gaseous ReO3(NH2)
functional: PBE0-D3(BJ)
total dipole moment: 4.23 D
HOMO energy level: -9.00 eV
computed HOMO–LUMO gap: 6.15 eV
zero-point correction: 92.0 kJ/mol
molar entropy under standard conditions of pressure, 298 K: 339 J/(mol K)
harmonic frequency of the strongest IR band: 1022 cm-1

O–I pair (neutral atoms, isolated), lowest electronic state found, positive if the I end is positive
functional: scalar-relativistic r2SCAN
dipole moment function μ(R) at R = 1.8 Å: 2.27 D

gaseous Sn(OH)3, name: trihydroxotin
functional: ωB97M-V without VV10//ωB97X-D3(BJ)
total dipole moment: 1.13 D

Cl–Xe pair (neutral atoms, isolated), lowest electronic state found, positive if the Xe end is positive
functional: scalar-relativistic r2SCAN
dipole moment function μ(R) at R = 0.25 Å: 2.83 D
dipole moment function μ(R) at R = 0.3 Å: 1.34 D
dipole moment function μ(R) at R = 0.35 Å: 1.79 D
dipole moment function μ(R) at R = 0.4 Å: -4.25 D
dipole moment function μ(R) at R = 0.45 Å: -4.31 D
dipole moment function μ(R) at R = 0.5 Å: -3.70 D